{"formula": "Bi2ZnS4", "sg": "Fd-3m", "xc": "HSE06", "calculated energy gap [eV]": 0.96}